With r²SCAN+rVV10, we obtain for K6Br5F (space group C2/m) an average volume of potassium atoms by Bader partitioning of 21.8 Å³, an average volume of bromine atoms by Bader partitioning of 45.7 Å³ and an average volume of fluorine atoms by Bader partitioning of 23.5 Å³.
With r2SCAN, we obtain for KCuMnS3 (space group P2_1/m) an average volume of potassium atoms by Bader partitioning of 20.8 Å³, an average volume of copper atoms by Bader partitioning of 11.9 Å³, an average volume of manganese atoms by Bader partitioning of 9.5 Å³ and an average volume of sulfur atoms by Bader partitioning of 26.4 Å³.
With r2SCAN, we obtain for NaBaAlS3 (space group Pnma) an average volume of sodium atoms by Bader partitioning of 10.0 Å³, an average volume of barium atoms by Bader partitioning of 26.9 Å³, an average volume of aluminum atoms by Bader partitioning of 5.1 Å³ and an average volume of sulfur atoms by Bader partitioning of 36.1 Å³.
With r²SCAN+rVV10, we obtain for NiRhSe4 (space group P2/m) an average volume of nickel atoms by Bader partitioning of 10.6 Å³, an average volume of rhodium atoms by Bader partitioning of 15.2 Å³ and an average volume of selenium atoms by Bader partitioning of 21.6 Å³.